Computed values

Compound	Space group	System	Theory	Remark	Result	experiment
Fe<sub>2</sub>Ir<sub>4</sub>Pt<sub>3</sub> intermetallic	C2/m, No. 12	-	PBEsol	not the ground state	crystallographic density D<sub>x</sub> 19.54 g/cm³; average distance from each atom to its closest neighbor 2.642 Å; unit-cell parameter a 8.448 Å; b-axis lattice constant 3.841 Å; unit cell dimension c 8.068 Å; conventional unit-cell parameter β 107.9 deg	-
PbSe	Cmcm	on the lattice of PbS	r2SCAN+rVV10	-	average electron effective mass 0.18 m0	unstrained PbSe (Fm-3m): electron mass = 0.07 m_e (300 K)
Al<sub>2</sub>GeSe	I-42d, No. 122	(001)-plane biaxial strain: -2.4%, cell clamped out of plane	r2SCAN+D3(BJ)	-	average electron effective mass 0.32 m0	-
Ge<sub>6</sub>S<sub>2</sub>SeTe<sub>3</sub>	C2/m, No. 12	-	r2SCAN	-	crystallographic density D<sub>x</sub> 5.688 g/cm³; average distance from each atom to its closest neighbor 2.797 Å; unit-cell parameter a 7.022 Å; b-axis lattice constant 12.15 Å; unit cell dimension c 6.981 Å; conventional unit-cell parameter β 109.6 deg	-
strontium iron tungsten selenide (Sr<sub>2</sub>FeWSe<sub>6</sub>)	Fm-3m, No. 225	-	LDA	doubtful: it includes the strain energy of another functional's geometry	formation energy per atom -0.68 eV per atom	-
Fe<sub>3</sub>Ir intermetallic	P4/mmm, No. 123	under biaxial strain of +1.2% in the (001) plane	WC	-	density of states within about 0.2 eV of the Fermi energy 0.809 states/eV per atom; mean Fermi velocity ⟨v<sub>F</sub>⟩ 3.073 10⁵ m/s; spin polarisation in the vicinity of the Fermi level -1.04 %; largest atomic spin magnetic moment 2.696 μ_B	-
SbTeSe<sub>3</sub>	P2<sub>1</sub>/m, No. 11	under 3 GPa	r2SCAN+D4	doubtful: the cell's symmetry or starting geometry may have kept it from a lower structure	density of states within about 0.2 eV of the Fermi energy 0.335 states/eV per atom	-
Hf8MnCo2Ni	C222	-	PBE	-	average volume per atom 18.1 Å³ per atom	-
Gd<sub>2</sub>Co<sub>2</sub>B<sub>3</sub>C	P1, No. 1	under 1.5 GPa	PBEsol	-	density of states within about 0.2 eV of the Fermi energy 0.616 states/eV per atom; spin polarisation in the vicinity of the Fermi level -4.79 %; largest atomic spin magnetic moment 6.935 μ_B	-
tetragonal SrGaAlSe₄	P4/nbm, No. 125	-	r2SCAN	-	average volume per atom 27.1 Å³ per atom	-
KAsHf2O6	Amm2	-	PET-OMat-S (machine-learned potential)	without LO-TO splitting	highest optical phonon frequency at Γ 774 cm-1	-
Cu2GeSTe2	Imm2	+1.5% shear strain between [100] and [010]	r2SCAN+SOC	-	computed E<sub>gap</sub> 0.00 eV	-